First-principles data

crystal; case; functional; remark; result
gaseous C2F3I; name: trifluoroiodoethylene; ωB97M-V//ωB97X-D3(BJ); not checked against measurements; "adiabatic EA 0.97 eV; vertical photodetachment energy of the anion 2.67 eV"
reaction Ti(CH3CH(CH3)O)3(NH2)* → Ti(CH3CH(CH3)OH)(CH3CH(CH3)O)2(NH)* on N/Ti-terminated TiN(100); -; r²SCAN+rVV10//rev-vdW-DF2; "the same calculation in rev-vdW-DF2 missed its lab check; no saddle, and the path may rise further; the top lies below the separated reactants or products"; forward barrier on the proposed reaction coordinate, measured from the adsorbed reactant 1.74 eV
a-SiCN:H (39 at.% H, Si36N22C28H54); reaction Si-C + CH3OH → Si-OCH3 + H-C of one molecule with one Si-C bond, at one 1.9 Å bond picked as typical, with the attacked Si bonded to 1 N and 3 C, and the leaving C to 1 H and 3 Si at angles of 104°, 110° and 121° to the bond; r²SCAN+rVV10; the glass is a bond-switching model; "change in zero-point energy on forming the prereaction complex from the gas-phase molecule and the empty glass 0.04 eV; ZPE of the transition state minus that of the free gas and the empty glass -0.04 eV; ZPVE contribution to the reaction energy ΔE_r (w.r.t. the gas-phase reactant and guest-free glass) 0.07 eV"
Si2Cl6 adsorbed on Si-terminated ZrSi2(021) (axes c < a < b); -; RPBE//rev-vdW-DF2; the same calculation in rev-vdW-DF2 missed its lab check; "adsorption energy, with more negative values meaning stronger binding 0.46 eV; formation energy relative to HCl(g), SiH4(g) and H2(g) -3.55 eV"
Si(001)/SiO2 interface; Si dangling bond (backed by three Si, a centre of the Pb family) near the interface, 1.0 Å into the Si from interface 1; TASK; "one site in one model; the same calculation in HSE06 failed its lab check"; trap energy E_T − E_V for the 0/-1 transition, referenced to the Si valence band 0.58 eV
parallel bilayer WS2 on the sliding pathway with initial state AbA BcB and final state AbA CaC; at -2% biaxial strain, sites lettered from the bottom, anions in capitals; r²SCAN+rVV10; not checked against measurements; "in-plane lattice parameter a constrained to the monolayer value with the stated strain applied 3.110 angstrom; change in the potential step ΔV = V(vacuum above) − V(vacuum below) 93.8 mV; 2D ferroelectric polarization (half the magnitude of the out-of-plane dipole change per area on switching) 0.415 pC/m; interlayer adhesion energy 22.15 meV/Å²; sliding energy barrier 12.68 meV per unit cell; areal sliding energy barrier 1.514 meV/Å²"
reaction Ru(acac)2(CO)2(g) → Ru(s) + Hacac(g) + 3 CH2CO(g) + CO(g); Hacac: acetylacetone (enol), acac: acetylacetonate; optB88-vdW//rev-vdW-DF2; this method missed its lab check, putting depositions too far uphill; "reaction energy (electronic) 5.41 eV; Gibbs free energy of reaction at 200 °C and 1 bar partial pressure of each gas 1.78 eV; Gibbs free energy of reaction at 300 °C and 1 bar partial pressure of each gas 1.11 eV; Gibbs free energy of reaction at 400 °C and 1 bar partial pressure of each gas 0.45 eV"
first transition state in the aqueous cleavage of the Si-H bond of Si(GeH3)(SiH3)2-H (a cluster model of SiGe) by HF; "3 further explicit waters, etchant at 1 mol/L, associative path; at this point: Si-F forms and 2 H transfers"; ωB97M-V/SMD//B3LYP-D4; -; "bond order (Wiberg) of the Si–H linkage to the departing fragment 0.91; IAO charge on the central Si atom 0.38 e; IAO charge on the leaving H -0.14 e; Si-F WBO (bond being formed) 0.27"